| compound | symmetry | system | theory | remark | result |
|---|---|---|---|---|---|
| Ir(acac)(CO)2 + CH3OH → IrH(CH3O)(acac)(CO)2 (oxidative addition, gas phase) | - | acac: acetylacetonate | PW6B95-D3(BJ)//ωB97X-D3(BJ) | the same calculation in ωB97M-V missed its lab check on activation energies | activation enthalpy ΔH‡ at 298 K for the singlet pathway from isolated reactants 178.0 kJ/mol |
| bare Cu(100) surface | - | ordered monolayer of the carboxylic acid C9H18O2 (R-COOH → RCOO* + ½ H2, R = octyl), Γ = 5.26 molecules nm⁻², 2/cell | BEEF-vdW on rev-vdW-DF2 geometries | this kind of calculation missed its lab check; such changes were mostly too negative | Φ_coated − Φ_uncoated -0.63 eV |
| β-gallium(III) oxide | C2/m | nearest-neighbor N_{O}–V_{Ga} pair, lowest-energy configuration for each charge state | DD-r2SCAN | not checked against measurements | relaxation volume at charge +3, Fermi level at the top of the valence band -0.9 Å3; trace of the relaxation volume tensor for q = +3, EF at the CBM 20.7 Å3 |
| Nb3Al2C | P4132 | at the r2SCAN equilibrium geometry | HSE06 | - | Fermi velocity averaged over the Fermi surface 3.66 ×10⁵ m/s |
| InGaZnO4 quenched into the amorphous state at 270 K ps⁻¹ | - | O atom (neighbours Zn at 1.89 Å (which has 4 O), Zn at 2.00 Å (4 O), Zn at 2.02 Å (4 O), In at 2.23 Å (6 O)), defect-free, melt-quenched sample 1, broadened by 1 eV, energy scale aligned to the experimental peak of ZnO | r2SCAN with half a core hole | not checked against measurements; a learned potential made the glass | peak absorption cross section at the oxygen K edge (1st peak out of 3) 1.22 Mb; O K-edge XANES peak height (absolute cross section, 2nd of 3 peaks) 0.90 Mb; O K-edge absorption cross section at the 3rd of 3 peaks 0.43 Mb |
| gaseous InBr3(NHMe2) | - | - | PBE0-D3(BJ) | - | In-L bond length (L bound through Br) 2.476 Å; In-L bond length (L bound through N) 2.281 Å; IAO charge on the central In 0.77 e; atoms-in-molecules (AIM) charge of the central In atom 1.49 e |
| BaAlGeF | P4/nmm | at the r2SCAN equilibrium geometry | PBEsol + Boltzmann transport with a constant mean free path | the same calculation in r2SCAN missed its lab check; the mean Hall coefficient's sign depends on the scattering that is assumed; may not be converged; so anisotropic that a polycrystal's value can lie far from the mean; numerically unsure, as it hardly conducts in one direction | low-field Hall coefficient R0 for H ∥ a at T = 295 K -34.0 ×10⁻¹⁰ m³/C; ordinary part of the weak-field Hall coefficient at 295 K for H//c (RH < 0 if electron-like) 13.0 ×10⁻¹⁰ m³/C; direction-averaged initial slope dρ_H/dB of the ordinary Hall resistivity at 295 K (negative if electron-like) -18.4 ×10⁻¹⁰ m³/C |
| wurtzite GaN (11-20) slab model (space group P63mc, 5 cation layers, no substrate) | - | clean surface | PBEsol on r2SCAN+rVV10 geometries | not checked against measurements | specific surface energy (mean of both faces) 1.87 J/m²; E − E_bulk(wurtzite, P63mc) 668.7 meV per cation; vacuum-level difference ΔE_vac between the two sides (absolute value) 0.00 eV |
| decomposition of adsorbed SiHOCH(CH2N(CH3)2)(CH3) to adsorbed dmap and SiH on Ni-terminated δ-phase Ni2Si(100) (lattice parameters b < a < c) | - | dmap: 1-dimethylamino-2-propoxide | RPBE//rev-vdW-DF2 | - | intrinsic activation energy of the surface step, from the adsorbed reactant 1.14 eV |
| otherwise H-saturated Si(110) surface | - | band of the antisymmetric deformation of SiH3 bonded to Ge (4 modes per cell) at the reacting site after the step Si2H6(g) → SiH3* + SiH3* (at two bonded surface atoms (bare Ge and bare Ge)), 1.3 nm² supercell | PBEsol | not checked against measurements; the product may have lower forms | surface-normal component of the infrared intensity per cell 4.9 km/mol |
| Si0.5Ge0.5(100)-(2×1), with one H on each dimer atom, after adsorbing 4.9 HF per nm² | - | removal of one surface atom as GeH2(g), 1.23 nm² cell | rev-vdW-DF2//r2SCAN+rVV10 | not checked against measurements; a rebuilt layer, which a real surface needn't reach; an upper bound; one random arrangement of the alloy | ΔE_rem (minimum over sites found, any ligands supplied by the surface) 2.65 eV |
| the gas-phase reaction CH2NCCH → CHCNCH + H | - | - | r2SCAN+rVV10//PBE0-D3(BJ) | - | reaction enthalpy at 298 K 396.6 kJ/mol |
| wurtzite ZnO | P63mc | Ca on Zn's site | DD-RSH-CAM | a charge may not be stable; the host's gap may be too wide | E(0/+2) - E_VBM 0.07 eV; E_CBM - E(0/+2) 3.87 eV |
| bare cubic TaN(100), distorted | - | bis(2,4-dimethylpentadienyl)ruthenium adsorbed, 1.54 nm² surface unit cell | r2SCAN+rVV10 | includes a rearrangement of the surface; its electronic state is in doubt; the adsorbed molecule has a nearly broken bond; the ideal slab's distortion is peculiar to this cell | adsorption-induced change in cell dipole moment, positive with the positive end outward -0.04 e Å; ΔΦ -0.05 eV; ZPE correction to the adsorption energy -0.13 eV; harmonic adsorption entropy at 250 °C and 1 bar -234 J/(mol K) |
| bare Ru(0001) | - | adsorbed product of the step MoOCl4 → MoOCl3* + Cl*, coverage 0.99 per nm² | r2SCAN on r2SCAN+rVV10 geometries | the product may have lower forms | work function of the adsorbate-covered surface 4.78 eV |
| gaseous Te(tBu)2 | - | name: bis(tert-butyl)tellurium | B2GP-PLYP-D3(BJ)//ωB97X-D3(BJ) | not checked against measurements | vertical ionisation energy (VIE) 7.31 eV; ionization energy (adiabatic) 7.23 eV; AEA (anion consists of loosely bound fragments) 0.03 eV; VDE of the anion (dissociated into weakly bound fragments) 1.86 eV |